Computed values

crystal; symmetry; theory; remark; energy of mixing from Sn2Te3 and Sn2S3 in the R-3m structure [meV/atom]
Sn₆Te₄S₅; P1; DFT (LDA); doubtful: it includes the strain energy of another functional's geometry; 31.38
Sn₆TeS₈; Cm; PET-OMAD-S (machine-learned potential); doubtful: it includes the strain energy of another functional's geometry; 1.950